formula  space group  case  method  result
Li5PS4Cl2  No. 38  -  HSE06@PBE  computed min. direct gap 3.878 eV
Nb4CrMoB4  No. 83  keeping the Nb4CrCuB4 lattice  OFR2  near-Fermi-level density of states (DOS, window half-width ≈ 0.2 eV) 0.332 states/eV per atom
CsVSe2  No. 15  ferromagnetic configuration  AM05  near-Fermi-level density of states (DOS, window half-width ≈ 0.4 eV) 0.601 states/eV per atom; spin polarization near the Fermi level -11.22 %; largest atomic spin magnetic moment 0.411 μB
Lu4Pd5In  No. 123  -  r2SCAN+SOC  formation energy per atom -0.88 eV/atom